First-principles data

| crystal | symmetry | case | method | remark | surface energy [J/m2] |
|---|---|---|---|---|---|
| Co$_{2}$RuSc$_{3}$Sn$_{3}$ (10$\bar{1}$0) surface | P$\bar{6}$2m, No. 189 | d$_{slab}$ = 19.2 Å | vdW-DF2 | doubtful: it includes the strain energy of another functional's geometry | 1.04 |